First-principles data

Y2BiO2 (I4/mmm) by LDA (remark: doubtful) => density of states within about 0.2 eV of the Fermi energy 0.119 states/eV per atom
Ti5MoN6 (100) (C2/m), 8.9 Å slab by BLYP => density of states within about 0.2 eV of the Fermi energy 0.512 states/eV per atom
CoTi (110) (Pm-3m), 12.5 Å slab by r²SCAN (remark: doubtful) => density of states within about 0.2 eV of the Fermi energy 0.920 states/eV per atom
CaCo2As2 (101) (I4/mmm), 7.5 Å slab by r²SCAN => density of states within about 0.2 eV of the Fermi energy 0.740 states/eV per atom, spin polarisation near the Fermi level -1.76 %, largest atomic spin magnetic moment 1.170 μB
Pd (Fm-3m), (001) surface, 7.8 Å film by LDA => density of states within about 0.2 eV of the Fermi energy 2.190 states/eV per atom
HfTi2 (C2/m) by GGA-PBE => density of states within about 0.2 eV of the Fermi energy 1.101 states/eV per atom
rutile VO2 (P42/mnm), (100) surface, 9.1 Å film by GGA-PBEsol => density of states within about 0.2 eV of the Fermi energy 0.420 states/eV per atom, spin polarisation near the Fermi level 87.72 %, largest atomic spin magnetic moment 1.340 μB
purple plague (AuAl2) (Fm-3m), (111) surface, 13.9 Å film by GGA-PBEsol => density of states within about 0.2 eV of the Fermi energy 0.433 states/eV per atom
hcp lutetium (0001), 16.4 Å slab by r²SCAN => density of states within about 0.2 eV of the Fermi energy 2.098 states/eV per atom
NiAg (11-20) (P-6m2), 6.7 Å slab by r²SCAN (remark: doubtful) => density of states within about 0.2 eV of the Fermi energy 0.684 states/eV per atom, largest atomic spin magnetic moment 0.789 μB
FeB-type HfSi (Pnma), (100) surface, 3.5 Å film by PW91 => density of states within about 0.2 eV of the Fermi energy 0.839 states/eV per atom
D022 tantalum trialuminide (100) (I4/mmm), 5.8 Å slab by RPBE => density of states within about 0.2 eV of the Fermi energy 0.572 states/eV per atom
HfTaNbC3 (010) (Imm2), 4.5 Å slab by GGA-PBEsol => density of states within about 0.2 eV of the Fermi energy 0.391 states/eV per atom
triniobium tin (111) (Pm-3m), 4.8 Å slab by WC (remark: doubtful: the k-mesh, or the interpolation on it, may be too coarse) => density of states within about 0.2 eV of the Fermi energy 1.105 states/eV per atom
Ta2CN (100) (Imm2), 4.5 Å slab by r²SCAN+SOC => density of states within about 0.2 eV of the Fermi energy 0.679 states/eV per atom
AuCuSn2 (11-20) (P-3m1), 4.3 Å slab by GGA-PBE => density of states within about 0.2 eV of the Fermi energy 0.599 states/eV per atom
Hf3CN2 (Immm), (010) surface, 9.1 Å film by revPBE => density of states within about 0.2 eV of the Fermi energy 0.222 states/eV per atom
PdNiGe (010) (Amm2), 16.6 Å slab by GGA-PBE => density of states within about 0.2 eV of the Fermi energy 0.360 states/eV per atom
FeCo5 (001) (P2/m), 6.0 Å slab by GGA-PBEsol => density of states within about 0.2 eV of the Fermi energy 1.028 states/eV per atom, spin polarisation near the Fermi level -71.32 %, largest atomic spin magnetic moment 2.520 μB
WC-type tantalum carbide (11-20), 10.6 Å slab by GGA-PBEsol => density of states within about 0.2 eV of the Fermi energy 0.608 states/eV per atom
L11 PtCu (10-10) (R-3m), 6.3 Å slab by GGA-PBE => density of states within about 0.2 eV of the Fermi energy 0.839 states/eV per atom
indium bismuthide, (100)-oriented film, ~12 Å thick, outermost Bi replaced by Sb by LDA => density of states within about 0.2 eV of the Fermi energy 0.461 states/eV per atom
AgCuAl2 (Imm2) by GGA-PBE => density of states within about 0.2 eV of the Fermi energy 0.256 states/eV per atom, ⟨vF⟩ 9.034 10⁵ m/s, Hill-averaged shear modulus GH 35.11 GPa, polycrystalline Young's modulus (Hill) 94.33 GPa, ν_VRH 0.343, polycrystalline P-wave velocity 4.912 km/s
Fe3PtPdNi (Amm2), (010) surface, 3.7 Å film by GGA-PBEsol => density of states within about 0.2 eV of the Fermi energy 0.856 states/eV per atom, spin polarisation near the Fermi level -64.76 %, largest atomic spin magnetic moment 3.002 μB